Simulation summary

At the HSE06 on r2SCAN geometries level, an O vacancy holding one H (charge 0; as H on metal; the missing O was bonded to 2 In, 1 Ga and 1 Zn; nearest metals In at 1.9 Å, Zn at 2.0 Å, Ga at 2.6 Å, In at 2.6 Å and Zn at 3.0 Å) in amorphous mixed oxide of indium, gallium and zinc in the atomic proportions 1:3:6 (remark: not checked against measurements; a learned potential made the glass; this form is never the stable one in HSE06) shows a standard deviation of the whole ESR pattern from In, Ga and H hyperfine splittings of 109.0 mT, a standard deviation of the whole ESR pattern from In, Ga and H hyperfine splittings (without the nucleus that adds most) of 17.2 mT and a participation ratio of the spin (as a share of a cell of about 150 atoms) of 0.032.
At the LAK on r2SCAN geometries level, an O vacancy (charge +1; the missing O was bonded to 3 In and 1 Ga; nearest metals In at 1.6 Å, Ga at 2.0 Å, In at 2.5 Å, In at 2.7 Å and Zn at 3.3 Å) in amorphous mixed oxide of indium, gallium and zinc in the atomic proportions 3:2:1 (remark: not checked against measurements; a learned potential made the glass; it may ionize in a larger cell; this form is never the stable one in HSE06) shows a standard deviation of the whole ESR pattern from In, Ga and H hyperfine splittings of 320.3 mT, a standard deviation of the whole ESR pattern from In, Ga and H hyperfine splittings (without the nucleus that adds most) of 76.4 mT and a participation ratio of the spin (as a share of a cell of about 170 atoms) of 0.131.
According to HSE06 on r2SCAN geometries, an O vacancy holding one H (charge 0; as H on metal; the missing O was bonded to 3 In and 1 Zn; nearest metals In at 2.1 Å, Zn at 2.3 Å, In at 2.5 Å, In at 2.8 Å and Ga at 3.0 Å) in InGaZnO4 (amorphous) (remark: not checked against measurements; a learned potential made the glass; this form is never the stable one in HSE06) has a standard deviation of the whole ESR pattern from In, Ga and H hyperfine splittings of 698.5 mT, a standard deviation of the whole ESR pattern from In, Ga and H hyperfine splittings (without the nucleus that adds most) of 14.1 mT and a participation ratio of the spin (as a share of a cell of about 170 atoms) of 0.025.
According to HSE06 on r2SCAN geometries, interstitial H (charge 0; as H on metal; nearest metals Ga at 2.2 Å, In at 2.8 Å, Ga at 2.8 Å, Ga at 3.0 Å and Ga at 3.1 Å) in a-In-Ga-O (cation ratio In:Ga = 1:5) (remark: not checked against measurements; a learned potential made the glass; the structure isn't a minimum in HSE06; this form is never the stable one in HSE06) has a standard deviation of the whole ESR pattern from In, Ga and H hyperfine splittings of 24.7 mT, a standard deviation of the whole ESR pattern from In, Ga and H hyperfine splittings (without the nucleus that adds most) of 8.3 mT and a participation ratio of the spin (as a share of a cell of about 180 atoms) of 0.015.
At the LAK on r2SCAN geometries level, an O vacancy (charge +1; the missing O was bonded to 3 In and 1 Ga; nearest metals In at 2.0 Å, In at 2.2 Å, In at 2.3 Å, Ga at 2.9 Å and Zn at 3.2 Å) in amorphous mixed oxide of indium, gallium and zinc in the atomic proportions 3:1:2 (remark: not checked against measurements; a learned potential made the glass; this form is never the stable one in HSE06) shows a standard deviation of the whole ESR pattern from In, Ga and H hyperfine splittings of 280.9 mT, a standard deviation of the whole ESR pattern from In, Ga and H hyperfine splittings (without the nucleus that adds most) of 100.9 mT and a participation ratio of the spin (as a share of a cell of about 170 atoms) of 0.056.
According to HSE06 on r2SCAN geometries, an O vacancy (charge +1; the missing O was bonded to 2 Ga and 1 Zn; nearest metals Ga at 1.7 Å, Ga at 1.8 Å, Zn at 2.2 Å, Zn at 3.0 Å and Ga at 3.0 Å) in amorphous Ga-Zn oxide (Ga:Zn = 2:1) (remark: not checked against measurements; a learned potential made the glass; this form is never the stable one in HSE06) has a standard deviation of the whole ESR pattern from In, Ga and H hyperfine splittings of 61.0 mT, a standard deviation of the whole ESR pattern from In, Ga and H hyperfine splittings (without the nucleus that adds most) of 15.8 mT and a participation ratio of the spin (as a share of a cell of about 170 atoms) of 0.043.
According to HSE06 on r2SCAN geometries, an O vacancy (charge +1; the missing O was bonded to 4 Zn; nearest metals Zn at 1.9 Å, Zn at 1.9 Å, Zn at 2.0 Å, Zn at 2.4 Å and Zn at 3.4 Å) in a-In-Zn-O (cation ratio In:Zn = 1:2) (remark: not checked against measurements; a learned potential made the glass; it may ionize in a larger cell; this form is never the stable one in HSE06) has a standard deviation of the whole ESR pattern from In, Ga and H hyperfine splittings of 15.3 mT, a standard deviation of the whole ESR pattern from In, Ga and H hyperfine splittings (without the nucleus that adds most) of 13.5 mT and a participation ratio of the spin (as a share of a cell of about 160 atoms) of 0.091.
According to r²SCAN, an O vacancy (charge +1; the missing O was bonded to 4 Zn; nearest metals Zn at 1.8 Å, Zn at 1.9 Å, Zn at 2.0 Å, Zn at 2.3 Å and Ga at 3.5 Å) in amorphous mixed oxide of indium, gallium and zinc in the atomic proportions 1:1:4 (remark: not checked against measurements; a learned potential made the glass; this form is never the stable one in HSE06) has a standard deviation of the whole ESR pattern from In, Ga and H hyperfine splittings of 3.4 mT, a standard deviation of the whole ESR pattern from In, Ga and H hyperfine splittings (without the nucleus that adds most) of 1.5 mT and a participation ratio of the spin (as a share of a cell of about 160 atoms) of 0.086.
According to r²SCAN, an O vacancy (charge +1; the missing O was bonded to 3 In and 1 Zn; nearest metals Zn at 2.0 Å, In at 2.1 Å, In at 2.6 Å, In at 3.1 Å and Zn at 3.6 Å) in amorphous mixed oxide of indium, gallium and zinc in the atomic proportions 4:2:3 (remark: not checked against measurements; a learned potential made the glass; it may ionize in a larger cell; this form is never the stable one in HSE06) has a standard deviation of the whole ESR pattern from In, Ga and H hyperfine splittings of 270.4 mT, a standard deviation of the whole ESR pattern from In, Ga and H hyperfine splittings (without the nucleus that adds most) of 49.6 mT and a participation ratio of the spin (as a share of a cell of about 170 atoms) of 0.084.
At the LAK on r2SCAN geometries level, an O vacancy holding two H (charge +1; as two H on metals; the missing O was bonded to 1 In and 2 Ga; nearest metals Ga at 1.8 Å, In at 2.4 Å, In at 3.1 Å, Ga at 3.3 Å and Ga at 3.4 Å) in a-In-Ga-O (cation ratio In:Ga = 1:2) (remark: not checked against measurements; a learned potential made the glass; this form is never the stable one in HSE06) shows a standard deviation of the whole ESR pattern from In, Ga and H hyperfine splittings of 21.4 mT, a standard deviation of the whole ESR pattern from In, Ga and H hyperfine splittings (without the nucleus that adds most) of 15.8 mT and a participation ratio of the spin (as a share of a cell of about 180 atoms) of 0.016.
According to HSE06 on r2SCAN geometries, interstitial H (charge 0; as H on metal; nearest metals Zn at 1.7 Å, Zn at 1.7 Å, In at 3.0 Å, Ga at 3.3 Å and Zn at 3.7 Å) in amorphous mixed oxide of indium, gallium and zinc in the atomic proportions 5:1:6 (remark: not checked against measurements; a learned potential made the glass; the structure isn't a minimum in HSE06; this form is never the stable one in HSE06) has a standard deviation of the whole ESR pattern from In, Ga and H hyperfine splittings of 13.0 mT, a standard deviation of the whole ESR pattern from In, Ga and H hyperfine splittings (without the nucleus that adds most) of 5.0 mT and a participation ratio of the spin (as a share of a cell of about 160 atoms) of 0.049.
According to HSE06 on r2SCAN geometries, an O vacancy holding one H (charge 0; with one electron trapped on metals) in a-Ga-Zn-O (cation ratio Ga:Zn = 1:1) (remark: not checked against measurements; a learned potential made the glass; such forms are almost never the stable ones; some sites may ionize in a larger cell) has a standard deviation of the whole ESR pattern from In, Ga and H hyperfine splittings (mean over 19 sites) of 74.3 mT, a standard deviation of the whole ESR pattern from In, Ga and H hyperfine splittings (lowest of 19 sites) of 2.4 mT, a standard deviation of the whole ESR pattern from In, Ga and H hyperfine splittings (highest of 19 sites) of 152.7 mT and a scatter (1σ) of the standard deviation of the whole ESR pattern from In, Ga and H hyperfine splittings (over 19 sites) of 43.1 mT.
According to LAK on r2SCAN geometries, an O vacancy (charge +1; the missing O was bonded to 2 Ga and 1 Zn; nearest metals Ga at 1.9 Å, Ga at 2.0 Å, Zn at 2.5 Å, Ga at 3.0 Å and Ga at 3.2 Å) in a-Ga-Zn-O (cation ratio Ga:Zn = 5:1) (remark: not checked against measurements; a learned potential made the glass; this form is never the stable one in HSE06) has a standard deviation of the whole ESR pattern from In, Ga and H hyperfine splittings of 81.8 mT, a standard deviation of the whole ESR pattern from In, Ga and H hyperfine splittings (without the nucleus that adds most) of 15.6 mT and a participation ratio of the spin (as a share of a cell of about 170 atoms) of 0.039.
At the LAK on r2SCAN geometries level, an O vacancy (charge +1; the missing O was bonded to 1 In and 2 Zn; nearest metals Zn at 1.8 Å, In at 1.8 Å, Zn at 1.9 Å, Ga at 3.5 Å and Ga at 3.7 Å) in amorphous In-Ga-Zn oxide (In:Ga:Zn = 1:2:1) (remark: not checked against measurements; a learned potential made the glass; this form is never the stable one in HSE06) shows a standard deviation of the whole ESR pattern from In, Ga and H hyperfine splittings of 433.3 mT, a standard deviation of the whole ESR pattern from In, Ga and H hyperfine splittings (without the nucleus that adds most) of 15.0 mT and a participation ratio of the spin (as a share of a cell of about 170 atoms) of 0.038.
According to LAK on r2SCAN geometries, an O vacancy holding one H (charge 0; as H on metal; the missing O was bonded to 3 Ga; nearest metals Ga at 1.7 Å, Ga at 1.8 Å, Ga at 2.4 Å, Ga at 3.0 Å and Ga at 3.2 Å) in Ga2O3 (amorphous) (remark: not checked against measurements; a learned potential made the glass; this form is never the stable one in HSE06) has a standard deviation of the whole ESR pattern from In, Ga and H hyperfine splittings of 64.9 mT, a standard deviation of the whole ESR pattern from In, Ga and H hyperfine splittings (without the nucleus that adds most) of 45.8 mT and a participation ratio of the spin (as a share of a cell of about 180 atoms) of 0.040.
At the HSE06 on r2SCAN geometries level, an O vacancy (charge +1; the missing O was bonded to 2 Ga and 1 Zn; nearest metals Ga at 1.6 Å, Ga at 1.9 Å, Zn at 2.2 Å, Zn at 3.0 Å and Zn at 3.4 Å) in a-Ga-Zn-O (cation ratio Ga:Zn = 1:5) (remark: not checked against measurements; a learned potential made the glass; the structure isn't a minimum in HSE06; this form is never the stable one in HSE06) shows a standard deviation of the whole ESR pattern from In, Ga and H hyperfine splittings of 45.1 mT, a standard deviation of the whole ESR pattern from In, Ga and H hyperfine splittings (without the nucleus that adds most) of 10.5 mT and a participation ratio of the spin (as a share of a cell of about 150 atoms) of 0.057.
According to r²SCAN, an O vacancy holding one H (charge 0; as H on metal; the missing O was bonded to 2 In and 2 Ga; nearest metals Ga at 2.0 Å, In at 2.3 Å, Ga at 2.4 Å, In at 2.4 Å and Ga at 3.4 Å) in a-In-Ga-O (cation ratio In:Ga = 3:1) (remark: not checked against measurements; a learned potential made the glass; it may ionize in a larger cell; this form is never the stable one in HSE06) has a standard deviation of the whole ESR pattern from In, Ga and H hyperfine splittings of 409.6 mT, a standard deviation of the whole ESR pattern from In, Ga and H hyperfine splittings (without the nucleus that adds most) of 135.0 mT and a participation ratio of the spin (as a share of a cell of about 180 atoms) of 0.040.
At the HSE06 on r2SCAN geometries level, interstitial H (charge 0; as H on metal; nearest metals Zn at 1.7 Å, In at 1.8 Å, Zn at 2.7 Å, Ga at 3.3 Å and In at 3.4 Å) in amorphous mixed oxide of indium, gallium and zinc in the atomic proportions 1:1:2 (remark: not checked against measurements; a learned potential made the glass; the structure isn't a minimum in HSE06; this form is never the stable one in HSE06) shows a standard deviation of the whole ESR pattern from In, Ga and H hyperfine splittings of 32.7 mT, a standard deviation of the whole ESR pattern from In, Ga and H hyperfine splittings (without the nucleus that adds most) of 20.5 mT and a participation ratio of the spin (as a share of a cell of about 160 atoms) of 0.050.
At the r²SCAN level, an O vacancy (charge +1; the missing O was bonded to 1 In and 3 Zn; nearest metals Zn at 1.7 Å, Zn at 2.3 Å, Zn at 2.4 Å, In at 2.6 Å and Zn at 3.3 Å) in a-In-Zn-O (cation ratio In:Zn = 1:5) (remark: not checked against measurements; a learned potential made the glass; this form is never the stable one in HSE06) shows a standard deviation of the whole ESR pattern from In, Ga and H hyperfine splittings of 11.7 mT, a standard deviation of the whole ESR pattern from In, Ga and H hyperfine splittings (without the nucleus that adds most) of 6.0 mT and a participation ratio of the spin (as a share of a cell of about 150 atoms) of 0.061.
According to r²SCAN, an O vacancy holding two H (charge +1; as two H on metals; the missing O was bonded to 4 In and 1 Zn; nearest metals Zn at 1.9 Å, In at 2.4 Å, In at 2.6 Å, In at 2.8 Å and In at 2.8 Å) in amorphous In-Zn oxide (In:Zn = 5:1) (remark: not checked against measurements; a learned potential made the glass; the structure isn't a minimum in HSE06; this form is never the stable one in HSE06) has a standard deviation of the whole ESR pattern from In, Ga and H hyperfine splittings of 34.3 mT, a standard deviation of the whole ESR pattern from In, Ga and H hyperfine splittings (without the nucleus that adds most) of 20.7 mT and a participation ratio of the spin (as a share of a cell of about 170 atoms) of 0.060.
At the LAK on r2SCAN geometries level, an O vacancy (charge +1; the missing O was bonded to 3 In; nearest metals In at 1.9 Å, In at 2.1 Å, In at 2.7 Å, Zn at 3.0 Å and Zn at 3.3 Å) in a-In-Zn-O (cation ratio In:Zn = 1:1) (remark: not checked against measurements; a learned potential made the glass; this form is never the stable one in HSE06) shows a standard deviation of the whole ESR pattern from In, Ga and H hyperfine splittings of 243.2 mT, a standard deviation of the whole ESR pattern from In, Ga and H hyperfine splittings (without the nucleus that adds most) of 125.7 mT and a participation ratio of the spin (as a share of a cell of about 160 atoms) of 0.062.
According to LAK on r2SCAN geometries, an O vacancy (charge +1; the missing O was bonded to 3 In; nearest metals In at 1.9 Å, In at 2.1 Å, In at 2.3 Å, In at 3.4 Å and In at 3.4 Å) in amorphous In-Ga oxide (In:Ga = 2:1) (remark: not checked against measurements; a learned potential made the glass; this form is never the stable one in HSE06) has a standard deviation of the whole ESR pattern from In, Ga and H hyperfine splittings of 309.1 mT, a standard deviation of the whole ESR pattern from In, Ga and H hyperfine splittings (without the nucleus that adds most) of 62.5 mT and a participation ratio of the spin (as a share of a cell of about 180 atoms) of 0.046.
At the r²SCAN level, an O vacancy (charge +1; the missing O was bonded to 1 In, 1 Ga and 1 Zn; nearest metals Ga at 1.7 Å, In at 2.0 Å, Zn at 2.5 Å, Ga at 3.2 Å and Ga at 3.5 Å) in amorphous mixed oxide of indium, gallium and zinc in the atomic proportions 1:4:1 (remark: not checked against measurements; a learned potential made the glass; this form is never the stable one in HSE06) shows a standard deviation of the whole ESR pattern from In, Ga and H hyperfine splittings of 194.5 mT, a standard deviation of the whole ESR pattern from In, Ga and H hyperfine splittings (without the nucleus that adds most) of 30.8 mT and a participation ratio of the spin (as a share of a cell of about 170 atoms) of 0.049.
At the LAK on r2SCAN geometries level, an O vacancy (charge +1; the missing O was bonded to 4 In; nearest metals In at 2.2 Å, In at 2.2 Å, In at 2.3 Å, In at 2.7 Å and In at 3.8 Å) in amorphous mixed oxide of indium, gallium and zinc in the atomic proportions 4:1:1 (remark: not checked against measurements; a learned potential made the glass; it may ionize in a larger cell; this form is never the stable one in HSE06) shows a standard deviation of the whole ESR pattern from In, Ga and H hyperfine splittings of 180.5 mT, a standard deviation of the whole ESR pattern from In, Ga and H hyperfine splittings (without the nucleus that adds most) of 81.9 mT and a participation ratio of the spin (as a share of a cell of about 170 atoms) of 0.100.